Calculated properties

low-density a-InGaZnO4 model with ρ = 5.53 g·cm⁻³, O atom (bonded to 2 In and 1 Ga; 2.39 Å from the defect) at an O vacancy (charge +2; the missing O was bonded to 1 In, 1 Ga and 1 Zn; nearest metals Ga at 2.0 Å, Zn at 2.1 Å, In at 2.3 Å, Ga at 2.6 Å and Ga at 3.3 Å); DFT (r2SCAN) (remark: not checked against measurements; a learned potential made the glass; includes a lasting rearrangement of the glass; without the cell's charged background, about 0.2 eV higher per unit of positive charge; with the core hole its sign may differ); O 1s binding energy shift in the initial-state approximation, relative to the O mean in the pristine film 0.58 eV; O 1s binding energy shift in the initial-state approximation, relative to the same atom without the defect 0.08 eV